CuHg3Co4S8 in R-3m
functional: BEEF-vdW
calculated band gap Eg: 0.00 eV